{"formula": "Ta4AlC3", "sg": "P63/mmc", "case": "dilute Zr solute", "xc": "r2SCAN meta-GGA", "heat of solution of Zr [eV]": -1.88, "heat of solution of Zr at saturation [eV]": -0.05, "change of volume by one atom of Zr [Å³]": 2.4}